HfPd$_{6}$Ag in P4/mmm, $\mathrm{Mg_{Ag}}$ defect, 1 in 4; DFT-HSE06 (remark: doubtful: it includes the strain energy of another functional's geometry); substitution energy: -2.07 eV
V3Cr4 in R3m; DFT-PBEsol; density of states within about 0.4 eV of the Fermi level: 0.828 states/eV per atom
Rh$_{4}$CoAl$_{5}$ in P4/mmm, (101)-oriented surface, 11.6 Å film; r²SCAN+rVV10; largest spin moment on one atom: 0.938 μB
PdZrAs$_{2}$ in P4/nmm; r²SCAN+D3(BJ); formation energy: -0.85 eV per atom
Ta4Ga2C in Pbam; DFT-r2SCAN; formation energy: -0.40 eV per atom
ZrNb$_{2}$N$_{3}$ in P$\bar{6}$m2; DFT (LDA); density of states within about 0.4 eV of the Fermi level: 0.307 states/eV per atom
LiBa3Ta2O9 in P-3m1, neutral Ba vacancy (site 1 of 2), 30-atom cell, from the pure elements; DFT-HSE06 (remark: doubtful: it includes the strain energy of another functional's geometry); formation energy: 11.18 eV
Mg3Zn4S2Se5 in R3m, As substituting for S (next to 4 Zn), 1 in 6; DFT-PBEsol; substitution energy: 2.33 eV
La$_{2}$Rh$_{3}$CuGa$_{4}$ in P$\bar{4}$m2; PET-MAD-S 1.6 (machine-learned potential); formation energy: -0.78 eV per atom
Ge$_{3}$Bi$_{2}$S$_{6}$ in R3m, $\mathrm{Bi_{i}}^{0}$ defect, 33-atom cell; r²SCAN+rVV10; largest shift of a host atom: 0.785 Å
TlAuSe in C2/m, $\mathrm{Sb_{Se}}$ defect, 1 in 12; WC; density of states within about 0.4 eV of the Fermi level: 0.149 states/eV per atom
Cs$_{2}$K$_{2}$HgSb$_{2}$ in R$\bar{3}$m; r²SCAN+SOC (remark: doubtful: it includes the strain energy of another functional's geometry); formation energy: -0.59 eV per atom